compound & symmetry & system & method & result \\
\hline
RbIrS$_{2}$ & R$\bar{3}$m, No. 166 & - & r²SCAN & formation energy per atom -0.84 eV atom⁻¹ \\
Sr2NiCuP2 & P-6m2 & - & AM05 & density of states N(E) averaged over approximately E$_{F}$ ± 0.2 eV 0.385 states/eV per atom \\
GaAl$_{2}$P$_{2}$Sb & I$\bar{4}$m2, No. 119 & - & PET-MAD-S 1.6 (machine-learned potential) & G$_{Hill}$ 38.44 GPa; polycrystalline Young's modulus (Hill) 96.93 GPa; stiffness matrix element C11 120.4 GPa; stiffness matrix element C12 28.79 GPa; stiffness matrix element C13 51.02 GPa; stiffness matrix element C33 106.0 GPa \\
Au$_{3}$In & Pm$\bar{3}$m, No. 221 & in the unit cell of Pd$_{3}$In & r²SCAN & density of states N(E) averaged over approximately E$_{F}$ ± 0.2 eV 0.266 states/eV per atom; average Fermi velocity 13.26 10⁵ m/s \\